Computed values

r2SCAN meta-GGA run on InGaZnO4 (amorphous, quench rate = 3 K/ps), Ga atom (bonded to 4 O at 1.81 to 1.93 Å), sample 2, generated by quenching, no defect introduced (remark: such values missed their lab check; a learned potential made the glass) finished: gallium-71 quadrupolar coupling C_Q = -16.5 MHz, quadrupolar asymmetry parameter ηQ = 0.86